According to LAK on r²SCAN geometries, a Zn atom (bonded to 4 O and 1 H; to 5 O without the defect; 1.84 Å from the defect) at an O vacancy holding one H (charge +1; as H on metal; the missing O was bonded to 1 In, 1 Ga and 1 Zn; nearest metals Zn at 2.0 Å, Ga at 2.0 Å, In at 2.5 Å, Ga at 2.7 Å and Ga at 3.1 Å) in InGaZnO4 with an amorphous structure (remark: such values missed their lab check; a learned potential made the glass) has a ⁶⁷Zn quadrupolar coupling constant C_Q of -21.7 MHz.